HISS run on O dangling bond (backed by two Hf) near the interface of amorphous HfO2 on monolayer MoS2, in the amorphous HfO2, 1.5 Å away from interface 2 (remark: one site in one model; a metastable level in HSE06; the same calculation in HSE06 missed its lab check) finished: transition level above valence band of monolayer MoS2 (+1/0) = 0.62 eV, transition level above valence band of monolayer MoS2 (0/-1) = 0.64 eV
HSE run on regular Si-Si bond site with fluorine added near the interface between SiO2 and a (001)-oriented Si substrate (model 2), located in Si, interface 1 at a distance of 1.9 Å (remark: one site in one model; the passivant doesn't stay bonded at the defect; the defect moves or rebonds away from this site; its rebonding leaves an atom further out short of a bond; this method missed its lab check) finished: transition level above valence band of Si (+1/-1) = 0.95 eV
r2SCAN+rVV10 run on isolated GaN(0001) slab of 6 cation planes built from the P6_3mc wurtzite phase, 2×2 surface unit cell, area 35 Å², 1 Cl⁻ added to the positively charged face and an equal number of H⁺ to the negatively charged face (remark: not checked against measurements; without spin, though a triplet is lower in r2SCAN+rVV10; includes the effect of the field from its faces' net charge; it may have no barrier to the lower form; only metastable) finished: excess stress per face along the cell's 6.37 Å edge (positive if tensile) = -2.63 N/m, excess stress per face perpendicular to the cell's 6.37 Å edge (positive if tensile) = -2.46 N/m, magnitude of the shear excess stress per face along the cell's 6.37 Å edge = 0.00 N/m
r2SCAN ΔSCF on r2SCAN+rVV10 geometries run on hydroxylated monoclinic HfO2(-111), with 2.3 terminal OH and 2.3 bridging OH per nm², I atom (bonded to Ti, and to Hf of the surface; one of 3 alike) of intact adsorbed TiI4, coverage 0.76 per nm² (remark: its lab check passed, but had no case like this; a bond of the surface opens) finished: core-level I 3d5/2 binding energy (from the vacuum level of the adsorbate-free surface, calibrated to one measured line) = 624.55 eV
rev-vdW-DF2 run on CH2CH(ads) → CH2C(ads) + H(ads) on Al/Cu-terminated η2-CuAl(001) in the b < c < a axis setting (remark: not checked against measurements) finished: reaction energy (each species adsorbed separately) = 0.62 eV
r2SCAN+rVV10//rev-vdW-DF2 run on CH on Al-terminated theta-phase CuAl2(001) with a preadsorbed nitrogen density of 5.5 × 10¹⁴ atoms/cm², 1.46 nm² of surface per periodic cell (remark: the same calculation in rev-vdW-DF2 missed its lab check on clean surfaces; the surface itself rearranges) finished: formation energy (against CH4(g) and H2(g)) = 0.73 eV, change in adsorption energy from the clean surface (positive if weaker) = -0.07 eV
B3LYP-D4/C-PCM run on the second transition state in the aqueous cleavage of the Si-O bond of Si(OH)2-O in the ring Si(OH)2O(SiH2O)3 (a cluster model of SiO2) by two HF, 3 further explicit waters, etchant at 1 mol/L, its parts already together, associative path; at this point: H transfer finished: Si-O distance (bond to the leaving group) = 1.658 Å, magnitude of the imaginary frequency = 523 cm-1
harmonic transition-state theory on rev-vdW-DF2 run on Si2H6* → SiH3SiH2* + H* on Ir(211) precovered with 1.6 hfac nm⁻², 1.82 nm² cell, hfac: hexafluoroacetylacetonate (remark: this method missed its lab check on clean surfaces' barriers; any barrier to entering the layer is left out) finished: log10 of the reaction probability per collision from the gas (300 °C, if the layer doesn't block it) = -2.7
HSE06-D3//r2SCAN+rVV10 run on atomic N adsorbed on InP(100)-(2×2), ending in P dimers with one H each, coverage 0.72 per nm² (remark: not checked against measurements; at best metastable, as a reacted form is lower in r2SCAN+rVV10) finished: adsorption energy (negative if bound) = -3.83 eV, adsorption energy (against half a free N2 molecule) = 1.08 eV
r2SCAN+rVV10 run on bare Pt(111), reaction RuCp2 → C10H9Ru* + H* (dissociative adsorption), 1.07 nm² cell (remark: this method missed its lab check on barriers; a barrierless path may exist; a higher saddle may lie on the way; a lower path may exist; its electronic state is in doubt; the saddle covers only a later part of the step; the saddle covers only part of the step) finished: reverse barrier = 0.46 eV
r²SCAN run on HfSi2 [Cmcm], freestanding [100]-oriented nanowire, 1.3 nm in diameter,, longitudinal transport at 300 K, one 30-atom Hf10Si20 unit per period (remark: not checked against measurements; partly reconstructed from the ideal cut) finished: ballistic conductance (Fermi level shifted by -0.2 eV) = 3.36 G₀, ballistic conductance (Fermi level shifted by -0.1 eV) = 2.07 G₀, ballistic conductance (Fermi level shifted by +0.1 eV) = 5.85 G₀, ballistic conductance (Fermi level shifted by +0.2 eV) = 5.97 G₀
optB88-vdW//rev-vdW-DF2 run on reaction WOCl4* → WOCl3* + Cl* on Si-terminated tetragonal WSi2(112) precovered with 3.2 N(CH3)2 per nm², 1.24 nm² of surface per periodic cell (remark: the same calculation in rev-vdW-DF2 missed its lab check on clean surfaces' barriers; the layer rearranges into a higher form than its reference, and a lower one may exist; any barrier to entering the layer is left out) finished: energy of the transition state relative to the gas-phase reactant = -1.36 eV